compound; space group; system; functional; remark; me* [m₀]
Ge8Se2TeS5; Cm, no. 8; -; HLE16; -; 0.37
Mo2S3Te; C2/m, no. 12; -; HSE12s; doubtful; 0.76
palladium selenite; C2/m, no. 12; -; HSE06 hybrid DFT; doubtful: differences from other cells or methods may come from unequal k-meshes, smearings or other settings; 1.17
LiZnCl3 (lithium zinc chloride); Cmc21, no. 36; 2D slab, 2L; vdW-DF3-opt2; -; 0.44
Sn3CSi12; Fmm2; -; r2SCAN meta-GGA; -; 0.27
Hg2SiGeS2; Pc, no. 7; -; MS-B86bl; doubtful: the gap is so narrow that the bands may be inverted; 0.33
Li2RaGeTe3Se; Cm; -; MS0; -; 0.37
CaMo2O6; C2/m; -; DFT (PBEsol); doubtful: the gap is so narrow that the bands may be inverted; 1.60
hafnium disulphide; R-3m, no. 166; 2D slab, 3L; r2SCAN+rVV10; -; 0.44
ZrMoO5 (zirconium molybdenum oxide); C2/c, no. 15; -; r2SCAN meta-GGA; -; 1.12
RbAlS2 (rubidium aluminum sulfide); C2/c, no. 15; -; DFT (PBEsol); -; 0.32
Ga8N2AsP3Sb2; C2, no. 5; -; DFT (PBEsol); -; 0.07
CdNa2SiSe3S; Cm, no. 8; -; DFT (PBEsol); -; 0.21
Rb2K2Zn2SiGe; Amm2; -; HSE06 hybrid DFT; -; 0.46
KCuC2 (potassium copper carbide); P4/mmm, no. 123; -; r2SCAN meta-GGA; -; 0.53
Mg2BrI3; Pm, no. 6; 2D slab, 2L; rVV10; -; 0.30
CsRbCa2H6; Fm-3m; -; DFT (PBEsol); -; 0.46
SnPtO4 (tin platinum oxide); C2/m, no. 12; -; HSE06+D3; -; 0.95
Ga3AlTeSeS2; Cm, no. 8; -; rev-vdW-DF2; doubtful; 0.35
CdSbO3; R3, no. 146; -; TM; -; 1.12
MgPSe3; R-3, no. 148; 2D slab, 3L; r2SCAN+D3(BJ); doubtful: two programs disagree under rVV10; 0.41
Li2Ba2SbBi; P-6m2; -; r2SCAN meta-GGA; -; 0.36
Nb2Mo2O11 (niobium molybdenum oxide); R-3m, no. 166; 2D slab, number of layers: 1; HSE06+D3; -; 0.56
CaP4 (calcium phosphide); P21/c, no. 14; -; DFT-LDA; -; 0.69